Compound & Symmetry & Theory & Computed fundamental gap from G0W0 without electron–hole interaction [eV] \\
\hline
monoclinic ordered Li$_2$Zr$_{0.5}$Ti$_{0.5}$O$_3$ & P2/c & G0W0@r²SCAN, before the exciton & 5.00 \\
triclinic (H$_3$O)K$_3$(HSO$_4$)$_4$ & P1 & G0W0@r²SCAN, before the exciton & 9.73 \\
vacancy-ordered double perovskite Cs2ZrBr6 & Fm-3m & G0W0@r²SCAN, before the exciton & 5.15 \\
scheelite-type CaZnF$_4$ & - & G0W0@r²SCAN, before the exciton & 9.81 \\